Calculated properties

When the reaction Al* + 3 F* + 3 HI(g) → AlI3(g) + 3 HF(g) at the added Al atom (originally bonded to 5 F) on α-AlF3(01-12) with one added AlF3 unit (1.92 nm² cell) is calculated with RPBE//r2SCAN+rVV10 (remark: r2SCAN+rVV10 missed its lab check on which materials etch), the overall reaction energy per atom removed is 2.64 eV.
We ran r2SCAN+rVV10 on the reaction Hf* + 4 F* + 2 Ga(NMe2)3(g) → Hf vacancy + HfF2(NMe2)2(g) + 2 GaF(NMe2)2(g) at a top Hf atom (originally bonded to 5 F and 1 O) on a-HfO2 with 6.7 F/nm² (cell area 1.19 nm²) (remark: this method missed its lab check on which materials etch; one patch of a glass that a learned potential made; the surface is metastable, as it has a lower form) and found that its overall reaction energy per atom removed is 5.10 eV.